Simulation summary

[LAK] TiPtCuIn (F-43m), with the lattice vectors of TiNiCuIn: computed electronic band gap = 0.00 eV